Calculated properties

substitutional As on the Ga site near the interface of HfO2 on GaAs(110), 4.9 Å into the GaAs from interface 2, lower (110) GaAs surface against HfO2, 4 As nearest neighbours; HISS (remark: one site in one model; shallow levels aren't counted); equilibrium trap charge state with the Fermi level at Ev of GaAs 2 e; charge state with the lowest formation energy for EF at the CBM of GaAs -2 e